{"formula": "pyrochlore Y2Ti2O7", "sg": "Fd-3m", "xc": "revPBE", "remark": "without LO-TO splitting", "highest zone-center phonon [cm⁻¹]": 737}